| Compound | System | Theory | Remark | Result |
|---|---|---|---|---|
| α-cristobalite SiO2(101) with 4.9 single silanols per nm² | O atom (in C4H13N2O3Si; bonded to 2 O) of the adsorbed product of the step O-SiH(NMe2)2* + O3 → O-Si(NMe2)2(OOOH)* (earlier: SiH(NMe2)3 binds at O-H and loses NMe2 as HNMe2), coverage 0.61 per nm² | PBEsol ΔSCF on r2SCAN+rVV10 geometries | not checked against measurements; the product may have lower forms; less sure, as electrons probably drifted into a level that the hole pulls down | core-level O 1s binding-energy shift (relative to O bonded to 2 O in gaseous O3) -6.64 eV |
| transition state of the gas-phase ligand exchange Ru(Me-amd)2(CO)2 + BCl3 → Ru(Me-amd)Cl(CO)2 + BCl2N(C(CH3)(NCH3))(CH3) | singlet path, step 1 of 2; Me-amd: N,N'-dimethylacetamidinate | ωB97X-D3(BJ) | - | magnitude of the imaginary frequency 135 cm-1; total Hirshfeld charge on the first reactant's atoms 0.42 e |
| initially bare β-Si3N4(10-10), then modified (2 N replaced by 3 O: 3.0 per nm²) | recoil ejection of SiO3 from the surface, kick along the outward normal to the group SiO3 as a whole with ligands that it shared with its neighbours, which has 1 Si-N and 3 O-Si bonds to the surface and whose Si lies 1.04 Å below the highest atom, 1.32 nm² cell at 0 K, one trajectory after a recoil of 27.13 eV | r2SCAN molecular dynamics | - | kinetic energy of the SiO3 along the normal (at 6.58 fs) 23.27 eV; kinetic energy of the SiO3 along the normal (at 13.52 fs) 17.45 eV; kinetic energy of the SiO3 along the normal (at 22.25 fs) 12.52 eV; kinetic energy of the SiO3 along the normal (at 31.61 fs) 9.67 eV; kinetic energy of the SiO3 along the normal (at 42.15 fs) 8.08 eV; kinetic energy of the SiO3 along the normal (at 52.75 fs) 7.06 eV |
| the aqueous cleavage of the Zr-O bond of Zr(OH)3-OZr(OH)3 (a cluster model of ZrO2) by water | 1 further explicit water, in pure water, hydrolysis | PBE0-D3(BJ)/SMD//B3LYP-D4 | this method missed its lab check; the change with temperature is unreliable; the metal has fewer neighbors than in many solids, so may react far more easily than its film; the metal may hold too few waters; ωB97M-V's barriers on metals are below measured ones; forms with a further bridge, which can be much lower, were left out | log10 of the Eyring rate per bond in s⁻¹ (80 °C, in pure water) 6.0; log10 of the Eyring rate per bond in s⁻¹ (160 °C, in pure water) 7.2 |
| cyclo[CH2CH2CH2CH2CH2CH2] adsorbed on Ir(100) | - | rev-vdW-DF2 | this method missed its lab check on binding energies | harmonic free energy of adsorption at 10 Pa (200 °C) 0.32 eV; harmonic free energy of adsorption at 10 Pa (300 °C) 0.55 eV; harmonic free energy of adsorption at 10 Pa (400 °C) 0.78 eV |
| migration of the N atom deeper into Cu at its (111) surface | the most weakly bound atom of an adsorbed layer of 5.9 N atoms/nm² (3 per cell), with the others left on the surface, from its most stable site on the surface to that up to 2.15 Å deep | rev-vdW-DF2 | not checked against measurements; this atom moved to a lower site on the surface, so it may no longer be the most weakly bound; metastable, as a structure with two adatoms bonded lies lower; the highest saddle was missed, so the barrier is only a lower bound; the saddle leads back to the surface on both sides, so it isn't this hop's and may be wrong | rate prefactor (300 °C) 9e+12 s⁻¹ |
| anatase TiO2:Al,V (1 Al and 1 V at Ti sites, 16-formula-unit cell) | lowest arrangement found, stress-free, space group Pm, the ideal anatase cell's axes a ≤ b, single domain at 0 K and fixed strain | LDA | the same calculation in r2SCAN+rVV10 missed its lab check; the cell is polar, so this may be a frozen ferroelectric's response | permittivity between fields of ±1 MV/cm (along a) 52.2; polarization induced by 1 MV/cm (along a) 4.53 μC/cm²; energy density stored at 1 MV/cm (along a) 2.25 J/cm³ |
| GaAs | gallium-on-arsenic antisite defect adjacent to gallium-site zinc, charge 0, spin 1/2, about Cs symmetry, nucleus: Ga with 1 Ga at 2.40 Å and 3 As at 2.44 to 2.49 Å, 2.4 Å from the atom with the most spin | PBEsol on HSE06 geometries | probably depends on the cell's size; rough, as it's sensitive to the k-mesh; the isotropic part lacks core polarization | isotropic ⁶⁹Ga hyperfine coupling a -41.4 MHz; axial ⁶⁹Ga hyperfine coupling b (A∥ = a + 2b) -0.65 MHz |
| Si | substitutional aluminum impurity adjacent to chromium in an interstitial position, net spin 4 μB at charge +1 and 5 μB at charge 0 | r²SCAN | such values missed their lab check | emission width at 0 K (electron capture at charge +1) 0.09 eV; emission width at 0 K (hole capture at charge 0) 0.06 eV |
| amorphous indium gallium oxide with an atomic In:Ga ratio of 1:5 | 13 O atoms (those within 4 Å of the defect) at an O vacancy holding one H (charge -1; as H on metal; the missing O was bonded to 3 Ga; nearest metals Ga at 1.8 Å, Ga at 1.8 Å, Ga at 2.6 Å, Ga at 3.4 Å and Ga at 3.5 Å) | r²SCAN | not checked against measurements; a learned potential made the glass; metals trap two of the electrons, and in HSE06 such forms are almost never as stable as charge +1; includes a lasting rearrangement of the glass; without the cell's charged background, about 0.2 eV higher per unit of positive charge | mean initial-state O 1s binding-energy shift (relative to the same atoms without the defect) -0.05 eV |
| N-substituted t-phase Hf0.5Zr0.5O2 (space group P42/nmc), 3.12% of anion sites N, 1.56% of O sites vacant for charge compensation | clamped to the polar phase's (111) plane at 0% biaxial strain, in its own lowest orientation, one quasi-random Hf16Zr16O61N2 cell | r2SCAN+rVV10 | - | mean Bader charge of Hf 2.73 e; mean Bader charge of Zr 2.68 e; mean Bader charge of O -1.36 e; mean Bader charge of N -1.76 e |
| amorphous indium zinc oxide with an atomic In:Zn ratio of 1:1 | In atom (neighbours O at 2.12, 2.17, 2.19, 2.20, 2.22 and 2.36 Å; nearest metal Zn at 3.02 Å), defect-free, quenched sample 6 | r2SCAN ΔSCF | not checked against measurements; a learned potential made the glass | core-level In 3d binding-energy shift (relative to its element's mean in the defect-free film) -0.07 eV |